First-principles data

1. rhombohedral barium bismuthate (R-3), Sr-for-Bi substitution (Sr_Bi) (site 2 of 2), 1 in every 8 substituted: BEEF-vdW substitution energy -2.83 eV
2. ClHSc (R-3m), Lu-for-Sc substitution (Lu_Sc), 1 in every 8 substituted: rVV10 substitution energy 0.14 eV
3. NbAs2 (niobium diarsenide) (C2/m), vanadium-for-Nb substitution, 1 in every 16 substituted: DFT-HSE06 (remark: doubtful: it includes the strain energy of another functional's geometry) substitution energy 0.75 eV
4. Pt5Se7Te3 (P1), P substituting for Te (site 3 of 3), 1 in 6: r2SCAN+D3(BJ) substitution energy 0.20 eV
5. InNTi2 MAX phase, Pd-for-In substitution (Pd_In), 1 in every 8 substituted: DFT-r2SCAN substitution energy -0.45 eV
6. Al4AuCa2Pd3 (P-4m2), Na-for-Ca substitution (Na_Ca), 1 in every 8 substituted: TM (remark: doubtful: it includes the strain energy of another functional's geometry) substitution energy 1.55 eV
7. Cu5Ga7Sc (Cm), Al-for-Ga substitution (Al_Ga) (next to 4 Cu, 9 Ga and 1 Sc), 1 in every 14 substituted: DFT-r2SCAN substitution energy -0.10 eV
8. Ti3AlC (Pm-3m), Zn substituting for Al, 1 in 8: DFT-r2SCAN substitution energy 0.41 eV
9. BiBr (bismuth monobromide) (P-1), Se-for-Bi substitution (Se_Bi) (site 3 of 4), 1 in every 16 substituted: r2SCAN+D3(BJ) substitution energy 0.06 eV
10. β1-Cu3Al (Fm-3m), Cd substituting for Al, 1 in 8: r2SCAN+SOC (remark: doubtful: it includes the strain energy of another functional's geometry) substitution energy 1.10 eV
11. AgCu4Sn (F-43m), Sb-for-Sn substitution (Sb_Sn), 1 in every 4 substituted: SOGGA substitution energy 0.26 eV
12. AgBi3O4Br2 (Amm2), Ge substituting for Bi (site 2 of 3), 1 in 9: r2SCAN+rVV10 substitution energy 0.82 eV
13. Rh3Sn (Pm-3m), Sb-for-Sn substitution (Sb_Sn), 1 in every 8 substituted: PET-OMat-S (machine-learned potential) substitution energy -0.07 eV
14. Al4NiRh2Ru (Amm2), Co-for-Ni substitution (Co_Ni), 1 in every 4 substituted: DFT-PBEsol substitution energy 0.04 eV
15. ordered In0.2Ga0.8As0.4Sb0.6 (F222), Ge-for-Ga substitution (Ge_Ga) (site 2 of 2), 1 in every 12 substituted: TM (remark: doubtful: it includes the strain energy of another functional's geometry) substitution energy 1.00 eV
16. NiB (Cmcm), Al substituting for Ni, 1 in 12: MACE-MPA-0 (machine-learned potential) substitution energy 1.08 eV
17. anti-ReO3 copper(I) nitride, Ti-for-Cu substitution (Ti_Cu), 1 in every 24 substituted: r2SCAN+rVV10 (remark: doubtful) substitution energy -0.39 eV
18. alpha2-trititanium aluminide, Ag-for-Al substitution (Ag_Al), 1 in every 6 substituted: PET-OMAD-S+D3(BJ) (machine-learned potential) substitution energy 1.44 eV
19. Cd5Se7Zn2 (R3m), Te-for-Se substitution (Te_Se) (site 3 of 7), 1 in every 21 substituted: DFT-r2SCAN substitution energy 0.34 eV
20. BiCsNaTl (R3m), Sn-for-Bi substitution (Sn_Bi), 1 in every 8 substituted: SevenNet-l3i5 (machine-learned potential) substitution energy 0.67 eV
21. CN2Zr3 (P-6m2), O-for-N substitution (O_N) (site 1 of 2), 1 in every 12 substituted: DFT (LDA) (remark: doubtful: it includes the strain energy of another functional's geometry) substitution energy -1.79 eV
22. ordered In0.75Ga0.25As0.75Sb0.25 (Pmm2), Si-for-As substitution (Si_As) (next to 2 Ga and 2 In), 1 in every 12 substituted: DFT-HSE06 (remark: doubtful) substitution energy 1.65 eV
23. NbSe2 (niobium diselenide) (Cm), As-for-Se substitution (As_Se) (site 2 of 2), 1 in every 24 substituted: BEEF-vdW (remark: doubtful: it includes the strain energy of another functional's geometry) substitution energy 1.45 eV
24. phenacite-type zinc germanate, Cu-for-Zn substitution (Cu_Zn) (site 1 of 2), 1 in every 12 substituted: DFT-r2SCAN substitution energy 2.52 eV
25. AsIn7Sb6 (Cm), Pb-for-In substitution (Pb_In) (site 7 of 7), 1 in every 21 substituted: DFT-HSE06 (remark: doubtful: it includes the strain energy of another functional's geometry) substitution energy 1.24 eV
26. NaCl-type gallium telluride, S-for-Te substitution (S_Te), 1 in every 27 substituted: MACE-MPA-0 (machine-learned potential) substitution energy -0.13 eV
27. Mg2VI6 (P-1), S substituting for I (next to 3 Mg), 1 in 24: PET-OMat-S (machine-learned potential) (remark: doubtful: it includes the strain energy of another functional's geometry) substitution energy 0.26 eV
28. ordered Hf0.25Zr0.75Sb0.5P0.5 (P3m1), Br-for-P substitution (Br_P) (next to 3 Hf and 3 Zr), 1 in every 8 substituted: DFT-r2SCAN substitution energy 2.76 eV
29. ScPdSn (P-62c), Ni substituting for Pd (10-fold site), 1 in 12: DFT-HSE06 substitution energy 1.00 eV
30. Se4V5 (I4/m), Rh-for-vanadium substitution (Rh_V) (12-fold site), 1 in every 15 substituted: DFT-r2SCAN substitution energy 1.20 eV
31. Mg4STe3 (Pmn21), O substituting for S, 1 in 4: DFT-PBEsol substitution energy -1.69 eV
32. chalcopyrite AGSe (I-42d), Au-for-Ga substitution (Au_Ga), 1 in every 8 substituted: DFT-PBEsol substitution energy 2.39 eV